First-principles data

compound  space group  theory  result
La3Mg  Pm-3m  DFT (PBE)  density 5.43 g/cm³; energy above competing phases 33 meV/atom; cohesive energy 3.58 eV/atom; states at Fermi level 1.36 per eV per atom
tetragonal InTlNa2Te4  I-4, no. 82  HSE06 hybrid DFT  calculated least direct gap 1.64 eV; density 4.60 g/cm³; energy above competing phases 24 meV/atom
CuAuI2  P-42m  HSE06 hybrid DFT  calculated band gap 2.27 eV
trigonal CdLuB  P-3m1, no. 164  r2SCAN meta-GGA  bulk modulus 87 GPa